Computed values

| Crystal | Case | Method | Remark | Result |
|---|---|---|---|---|
| HfCl4 adsorbed on bare TaC(100) | coverage 0.78 per nm², intact | r2SCAN+rVV10 | - | shortest bond from adsorbate Cl to surface Ta 2.64 Å; shortest bond from adsorbate Hf to surface C 2.08 Å; largest change in Hf-Cl bond length on adsorption 0.164 Å |
| Cl2 on bare θ-phase TaN(0001) terminating in Ta | coverage 1.12 per nm², reacted: split into 2 × Cl (on Ta), 1 Cl-Cl bond opened | rev-vdW-DF2 | the surface is metastable, as it has a lower form | shortest bond from adsorbate Cl to surface Ta 2.48 Å |